r2SCAN ΔSCF on r2SCAN+rVV10 geometries gives a Cl atom (in Cl2HMoOS; bonded to Mo; one of 2 alike) of the adsorbed product of the step O-MoOCl3* + H2S → O-MoOCl2(SH)* + HCl (earlier: MoOCl4 binds at O-H and loses Cl as HCl) on α-cristobalite SiO2(101) surface with 4.9 single silanol groups per nm² (coverage 0.61 × 10¹⁴ cm⁻²) (remark: not checked against measurements; the product may have lower forms) a Cl 2p3/2 core-level shift (CLS) from the line of Cl bound to Mo in gas-phase MoOCl4 of -0.70 eV, an initial-state term of ΔEB(Cl 2p3/2) relative to Cl attached to Mo in MoOCl4 gas of -0.08 eV and a final-state contribution to the Cl 2p3/2 core-level shift relative to Cl bonded to Mo in gas-phase MoOCl4 of -0.62 eV. PBEsol ΔSCF on r2SCAN+rVV10 geometries predicts that a Cl atom (in AlCl2; bonded to Al, and to Ru of the surface) of reacted AlCl3 (split into AlCl2 (on Ru) and Cl (on Ru)) on adsorbate-free Ru(0001) (coverage 0.99 × 10¹⁴ cm⁻²) (remark: not checked against measurements; other products may be lower) has a chemical shift of the chlorine 2p3/2 binding energy relative to chlorine bonded to aluminum in AlCl3 vapour, corrected by adding the work function of the adsorbate-free surface of -2.70 eV. RPBE ΔSCF on r2SCAN+rVV10 geometries predicts that a Cl atom (bonded to 3 Mo of the surface; one of 2 alike) of the adsorbed product of the step MoO2Cl* → MoO2* + Cl* (earlier: MoO2Cl2 dissociates at its bond to Cl) on bare Mo(110) (coverage 0.89 per nm²) (remark: not checked against measurements; the product may have lower forms) has a chemical shift of the chlorine 2p3/2 binding energy relative to chlorine bonded to molybdenum in MoO2Cl2 vapour, corrected by adding the work function of the adsorbate-free surface of -2.53 eV. HSE06 ΔSCF on r2SCAN+rVV10 geometries predicts that a Cl atom (in C2H6ClSi; bonded to Si) of reacted SiMe2Cl2 (split into C2H6ClSi (on O) and Cl (with no bond to the surface)) on non-crystalline Al2O3 carrying 7.2 OH per nm² of surface (coverage 0.90 × 10¹⁴ cm⁻²) (remark: not checked against measurements; one small patch, and a learned potential made the glass; the surface is metastable, as it has a lower form; other products may be lower) has a core-level Cl 2p3/2 binding-energy shift (relative to Cl bonded to Si in gaseous SiMe2Cl2) of -0.87 eV. PBEsol ΔSCF on r2SCAN+rVV10 geometries gives a Cl atom (bonded to Si of the surface) of reacted BCl3 (split into BCl2HO (with OH from the slab, with no bond to the surface) and Cl (on Si)) on Si(100)-(2×1), with one OH and one H on each dimer, and every OH on the same side of the row (coverage 0.85 per nm²) (remark: not checked against measurements; other products may be lower) a Cl 2p3/2 core-level shift (CLS) from the line of Cl bound to B in gas-phase BCl3 of -3.30 eV.